## tetragonal ZrO2(100) surface, 5.4 Å thick layer
DFT (r2SCAN) results
EA: 1.9 eV
observed: ZrO2 (phase not stated): electron affinity 2.4 eV

## SrS, (110)-oriented slab, slab thickness of about 8 Å
SCAN results
EA: 1.6 eV